DFT results

PBEsol gives cubic Be4CoAl [F-43m] a photon energy at which the absorption coefficient reaches 10 μm⁻¹ of 0.910 eV, an optical reflectance for 589 nm light of 48.88 %, a real refractive index (589 nm) of 4.203, an optical constant k at λ = 589 nm of 2.411, a real refractive index (193 nm) of 1.819 and an optical constant k at λ = 193 nm of 2.528. MGGAC gives orthorhombic Hf3Ti3Au2 [Pmma] (SL with (m, n) = (2, 2)) an electronic density of states near the Fermi level (within about 0.4 eV) of 0.865 states/eV per atom. PET-OMat-S (machine-learned potential) gives Cr2Ga [I4/mmm] a bulk modulus of 131 GPa. PBEsol predicts that rutile WO2 has a bulk modulus of 314 GPa. vdW-DF3-opt2 gives MnCoN2 [P-4m2] (1 + 1 superlattice) a calculated electronic band gap of 0.00 eV. r2SCAN+D4 predicts that a nanosheet of InSb2Se (180°-twisted bilayer, Sb-on-Se stacking) (remark: doubtful) has an interlayer binding energy of the bilayer of 0.259 J/m2. r2SCAN predicts that monoclinic Hf3Ti3Al2 [P2_1/m] (SL with (m, n) = (2, 2)) has a density of 8.208 g/cm^3, an average distance from each atom to its closest neighbor of 2.851 Å, an a-axis lattice constant of 5.306 Å, a length of lattice vector b of 5.821 Å, a unit cell dimension c of 9.604 Å and a conventional unit-cell parameter β of 90.03 deg. r2SCAN predicts that monoclinic SrSb2 [P2_1/m] has a volume per atom of 32.6 Å³ per atom.